DFT (r2SCAN) predicts that the Sc atom at the Σ3 twist boundary on the (110) plane of bcc Mo (one impurity atom per 0.84 nm²) (remark: only its sign was checked against measurements) has a Rice-Wang change in work of separation per solute atom, solute at its most stable site on either fracture surface (negative if embrittling) of -1.21 eV and a change in work of separation per unit area (solute at its most stable site on either fracture surface) of -0.23 J m-2.

RPBE ΔSCF on r²SCAN+rVV10 geometries gives a C atom (in C4H12NSi; bonded to 3 H and N; one of 2 alike) of reacted SiMe2(NMe2)2 (split into C4H12NSi (on Ta), C2H5N (on Ta) and H (on Ta)) on bare (110)-oriented tantalum surface (surface coverage 0.81 nm⁻²) (remark: its lab check passed, but had no case like this; other products may be lower) a binding energy of the C 1s photoemission line (zero at the Fermi level, calibrated using one measured line) of 285.61 eV.

DFT (r2SCAN) gives Al on the Si site at the (111) twin boundary in MnP-type NiSi (solute at the Si site with the most free volume, 1 atom per 1.14 nm²) (remark: not checked against measurements) an E_seg vs. substitutional solute in bulk NiSi (E_seg < 0: segregation favored) of 0.14 eV.

r²SCAN with HSE06 band edges gives the point defect Ag_i in ferroelectric lithium tantalate (space group R3c) (remark: a lower state may be missing; less sure for a partly filled d or f shell; a charge may not be stable; the host's gap is unsure; the guest may have taken a host atom's site) a (2+/3+) thermodynamic transition level above the valence band edge of 1.65 eV, a (2+/3+) thermodynamic transition level below the conduction band edge of 3.79 eV, a (+/2+) thermodynamic transition level above the valence band edge of 1.81 eV and a (+/2+) thermodynamic transition level below the conduction band edge of 3.62 eV.

HSE06 on r²SCAN geometries gives an In atom (neighbours O at 2.19, 2.21, 2.22, 2.24, 2.26 and 2.45 Å; nearest metal Ga at 3.10 Å; 7.64 Å from the defect) at an O vacancy holding one H (charge 0; as H on metal; the missing O was bonded to 4 In; nearest metals In at 2.0 Å, In at 2.3 Å, In at 2.4 Å, Ga at 3.4 Å and Ga at 3.6 Å) in a-InGaO (In:Ga = 1:2) (remark: not checked against measurements; a learned potential made the glass; it may ionize in a larger cell; this method's Ga and In couplings were 30 to 70% too small in two measured radicals; the isotropic part lacks core polarization; this form is never the stable one in HSE06) an isotropic hyperfine parameter a for In-115 of 235 MHz, a ¹¹⁵In HFCC (smallest-magnitude principal component) of 234 MHz, a principal ¹¹⁵In hyperfine coupling constant of intermediate magnitude of 235 MHz and a ¹¹⁵In HFCC (largest-magnitude principal component) of 236 MHz.

rev-vdW-DF2 gives SiH2I2* ⟶ SiHI2* + H* on a 19.1 nm⁻² Ir-precovered, Si-terminated IrSi(011) surface (b < a < c) (lateral cell area: 1.57 nm²) (remark: this method missed its lab check on clean surfaces' barriers; the saddle has no imaginary mode on a rigid slab; the surface itself rearranges; the clean surface's value is doubtful) a transition-state energy relative to that on the clean surface, both referenced to the gas phase of -0.64 eV.

ωB97M-V//ωB97X-D3(BJ) predicts that the bimolecular gas-phase abstraction step CF3 + SiH(CH3)3 → CHF3 + Si(CH3)3 has an Eckart-barrier tunneling enhancement factor at the highest saddle point at 100 °C of 1.8, an Eckart-barrier tunneling enhancement factor at the highest saddle point at 200 °C of 1.5, an Eckart-barrier tunneling enhancement factor at the highest saddle point at 300 °C of 1.3 and an Eckart-barrier tunneling enhancement factor at the highest saddle point at 400 °C of 1.2.

DFT (r2SCAN) gives AlTi2C (space group P63/mmc) (MAX structure, stretched along [2-1-10] with every other stress component held at zero) a deformation energy ΔE at 1% strain in tension of 1.3 meV atom⁻¹, a deformation energy ΔE at 2.5% strain in tension of 7.8 meV atom⁻¹, a deformation energy ΔE at 5% strain in tension of 29.7 meV atom⁻¹, a deformation energy ΔE at 7.5% strain in tension of 63.5 meV atom⁻¹, a deformation energy ΔE at 10% strain in tension of 107.3 meV atom⁻¹ and a deformation energy ΔE at 12.5% strain in tension of 159.2 meV atom⁻¹.